Simulation summary

At the HSE06//r2SCAN+rVV10 level, the removal of one surface atom as TiCl4(g) on hydroxyl-terminated anatase-phase TiO2(001) carrying 4.7 singly coordinated OH groups per nm², after 4.7 OH groups per nm² were each replaced by one Cl (1.28 nm² cell) (remark: not checked against measurements; an upper bound) shows an energy required for removal at the least strongly held site found, any ligands being taken from the surface of 4.90 eV.